Computed values

When trimethylaluminium adsorbed on a full inhibitor layer of acetic acid (bound by AcOH + OH* → C2H3O2* + H2O; 3.4 per nm²) on amorphous SiO₂ with 4.1 OH/nm² (1.45 nm² surface unit cell) is calculated with transition-state theory on rev-vdW-DF2//r²SCAN+rVV10 (remark: not checked against measurements; one patch of a glass that a learned potential made; the slab has a lower form; with estimated vibrations), the activation energy for molecular desorption from the Arrhenius equation at 250 °C is 1.03 eV, the log10(k_des/s⁻¹) for molecular desorption at 150 °C is 6.6, the log10(k_des/s⁻¹) for molecular desorption at 250 °C is 8.9 and the log10(k_des/s⁻¹) for molecular desorption at 350 °C is 10.5.
We ran transition-state theory on optB88-vdW//r²SCAN+rVV10 on (cyclopentadienyl)tris(dimethylamido)hafnium adsorbed on a full inhibitor layer of butanethiol (bound by BuSH → C4H9S* + ½ H2; 6.1 per nm²), less one molecule per cell, on bare (111) face of copper (1.48 nm² surface unit cell) (remark: not checked against measurements; with estimated vibrations) and found that its activation energy for molecular desorption from the Arrhenius equation at 250 °C is 0.89 eV, its log10(k_des/s⁻¹) for molecular desorption at 150 °C is 8.4, its log10(k_des/s⁻¹) for molecular desorption at 250 °C is 10.5 and its log10(k_des/s⁻¹) for molecular desorption at 350 °C is 11.9.
When Mo(CO)6 adsorbed on amorphous Si3N4 with 4.3 F and 4.3 NH per nm² (1.16 nm² cell) is calculated with transition-state theory on ωB97M-V//r²SCAN+rVV10 (remark: not checked against measurements; one patch of a glass that a learned potential made; the slab has a lower form), the activation energy for molecular desorption from the Arrhenius equation at 250 °C is 0.54 eV, the log10(k_des/s⁻¹) for molecular desorption at 150 °C is 10.3, the log10(k_des/s⁻¹) for molecular desorption at 250 °C is 11.6, the log10(k_des/s⁻¹) for molecular desorption at 350 °C is 12.4 and the log10(k_des/s⁻¹) for molecular desorption at 450 °C is 13.0.
When H2 adsorbed on a full inhibitor layer of acetic acid (bound by AcOH + OH* → C2H3O2* + H2O; 6.7 per nm²) on amorphous HfO₂ with 6.7 OH/nm² (1.19 nm² surface unit cell) is calculated with transition-state theory on r²SCAN+rVV10 (remark: this method missed its lab check on layers' densities and losses; one patch of a glass that a learned potential made), the activation energy for molecular desorption from the Arrhenius equation at 250 °C is 0.00 eV, the log10 A (s⁻¹), molecular desorption, 250 °C is 12.5, the log10(k_des/s⁻¹) for molecular desorption at 150 °C is 12.5, the log10(k_des/s⁻¹) for molecular desorption at 250 °C is 12.5, the log10(k_des/s⁻¹) for molecular desorption at 350 °C is 12.5 and the log10(k_des/s⁻¹) for molecular desorption at 450 °C is 12.5.
When MoOCl4 adsorbed on a full inhibitor layer of butanethiol (bound by BuSH → C4H9* + S* + ½ H2; 2.7 per nm²) on bare W(110) (1.48 nm² cell) is calculated with transition-state theory on optB88-vdW//r²SCAN+rVV10 (remark: not checked against measurements; the inhibitors move aside, over an unknown barrier; with estimated vibrations), the activation energy for molecular desorption from the Arrhenius equation at 400 °C is 2.16 eV, the log10(k_des/s⁻¹) for molecular desorption at 250 °C is -2.9, the log10(k_des/s⁻¹) for molecular desorption at 400 °C is 1.8 and the log10(k_des/s⁻¹) for molecular desorption at 550 °C is 4.7.
We ran transition-state theory on r²SCAN+rVV10 on HfCl4 adsorbed on a full inhibitor layer of 3-hexyne (bound by hexyne + H* → C6H11*; 2.7 per nm²) on amorphous TiO₂ with 4.1 OH/nm² (1.46 nm² surface unit cell) (remark: not checked against measurements; one patch of a glass that a learned potential made; with estimated vibrations) and found that its activation energy for molecular desorption from the Arrhenius equation at 250 °C is 1.92 eV, its log10 A (s⁻¹), molecular desorption, 250 °C is 17.8, its log10(k_des/s⁻¹) for molecular desorption at 150 °C is -5.1, its log10(k_des/s⁻¹) for molecular desorption at 250 °C is -0.7 and its log10(k_des/s⁻¹) for molecular desorption at 350 °C is 2.3.
We ran transition-state theory on ωB97M-V//r²SCAN+rVV10 on CF3C2H4SH adsorbed on amorphous Al₂O₃ with 7.2 OH/nm² (1.11 nm² surface unit cell) (remark: not checked against measurements; one patch of a glass that a learned potential made; the slab has a lower form) and found that its activation energy for molecular desorption from the Arrhenius equation at 250 °C is 0.89 eV, its log10(k_des/s⁻¹) for molecular desorption at 150 °C is 7.4, its log10(k_des/s⁻¹) for molecular desorption at 250 °C is 9.4, its log10(k_des/s⁻¹) for molecular desorption at 350 °C is 10.8 and its log10(k_des/s⁻¹) for molecular desorption at 450 °C is 11.7.
We ran transition-state theory on optB88-vdW//r²SCAN+rVV10 on tricarbonyl(trimethylenemethane)ruthenium adsorbed on a full inhibitor layer of iodoethane (bound by EtI → C2H4* + I* + ½ H2; 2.5 per nm²) on bare (0001) face of ruthenium (1.57 nm² surface unit cell) (remark: not checked against measurements; with estimated vibrations) and found that its activation energy for molecular desorption from the Arrhenius equation at 250 °C is 0.61 eV, its log10(k_des/s⁻¹) for molecular desorption at 150 °C is 10.3, its log10(k_des/s⁻¹) for molecular desorption at 250 °C is 11.7 and its log10(k_des/s⁻¹) for molecular desorption at 350 °C is 12.6.
When MoOCl4 adsorbed on a full inhibitor layer of 3-hexyne (bound by hexyne → C6H9* + ½ H2; 3.3 per nm²), less one molecule per cell, on bare (110) face of molybdenum (1.54 nm² surface unit cell) is calculated with transition-state theory on r²SCAN+rVV10 (remark: not checked against measurements; with estimated vibrations), the activation energy for molecular desorption from the Arrhenius equation at 400 °C is 4.70 eV, the log10 A (s⁻¹), molecular desorption, 400 °C is 17.6, the log10(k_des/s⁻¹) for molecular desorption at 250 °C is -27.8, the log10(k_des/s⁻¹) for molecular desorption at 400 °C is -17.6 and the log10(k_des/s⁻¹) for molecular desorption at 550 °C is -11.2.
When SiH3Cl adsorbed on p(2×2) asymmetric-dimer structure of clean Si(100) (1.18 nm² surface unit cell) is calculated with transition-state theory on r²SCAN+rVV10, the activation energy for molecular desorption from the Arrhenius equation at 250 °C is 0.37 eV, the log10 A (s⁻¹), molecular desorption, 250 °C is 15.3, the log10(k_des/s⁻¹) for molecular desorption at 150 °C is 10.8, the log10(k_des/s⁻¹) for molecular desorption at 250 °C is 11.7, the log10(k_des/s⁻¹) for molecular desorption at 350 °C is 12.3 and the log10(k_des/s⁻¹) for molecular desorption at 450 °C is 12.6.
When tricarbonyl(trimethylenemethane)ruthenium adsorbed on a full inhibitor layer of acetic acid (bound by AcOH + OH* → C2H3O2* + H2O; 4.5 per nm²) on hydroxylated (1̄11) surface of monoclinic ZrO₂, with 4.5 bridging OH groups per nm² (1.33 nm² surface unit cell) is calculated with transition-state theory on optB88-vdW//r²SCAN+rVV10 (remark: not checked against measurements; with estimated vibrations), the activation energy for molecular desorption from the Arrhenius equation at 250 °C is 0.85 eV, the log10(k_des/s⁻¹) for molecular desorption at 150 °C is 7.7, the log10(k_des/s⁻¹) for molecular desorption at 250 °C is 9.6 and the log10(k_des/s⁻¹) for molecular desorption at 350 °C is 10.9.
When hexanethiol adsorbed on clean TiN(100) (1.16 nm² surface unit cell) is calculated with transition-state theory on r²SCAN+rVV10 (remark: not checked against measurements; crowded by its periodic images), the activation energy for molecular desorption from the Arrhenius equation at 250 °C is 1.22 eV, the log10 A (s⁻¹), molecular desorption, 250 °C is 18.5, the log10(k_des/s⁻¹) for molecular desorption at 150 °C is 3.9, the log10(k_des/s⁻¹) for molecular desorption at 250 °C is 6.7, the log10(k_des/s⁻¹) for molecular desorption at 350 °C is 8.6 and the log10(k_des/s⁻¹) for molecular desorption at 450 °C is 9.9.